Simulation summary

[r2SCAN meta-GGA] underdense amorphous InGaZnO₄ of density 5.24 g/cm³, O atom (bonded to 1 In and 2 Ga; 2.62 Å from the defect) at interstitial H (charge -1; as H on metal; nearest metals In at 1.9 Å, In at 2.1 Å, Ga at 3.1 Å, Zn at 3.3 Å and Zn at 3.5 Å) (remark: not checked against measurements; a learned potential made the glass; usually not the lowest form at this charge; without the cell's charged background, about 0.2 eV higher per unit of positive charge; with the core hole its sign may differ): initial-state O 1s binding energy relative to the average for oxygen in the defect-free film = 0.27 eV, ΔEB(O 1s, initial state) with respect to the same site in the defect-free cell = -0.21 eV